Q: What does r2SCAN give for an O atom (bonded to 1 In, 1 Ga and 2 Zn; to 1 In, 2 Ga and 1 Zn without the defect; 2.25 Å from the defect) at an O vacancy (charge 0; the missing O was bonded to 1 In, 1 Ga and 2 Zn; nearest metals Ga at 1.7 Å, Zn at 1.8 Å, Zn at 2.3 Å, In at 2.4 Å and Zn at 3.2 Å) in amorphous InGaZnO4 (remark: such values missed their lab check; a learned potential made the glass)?
A: The ¹⁷O quadrupolar coupling constant C_Q is 3.40 MHz and the ηQ is 0.43.